First-principles data

Q: What does revPBE+D3(BJ) give for Bi₂SSeTe (space group R3m) (R3m chemical order, 50% hetero-pairs) (remark: doubtful: it includes the strain energy of another functional's geometry)?
A: The total energy minus that of the R3m configuration in which 100% of pairs are unlike is 5.212 meV/atom.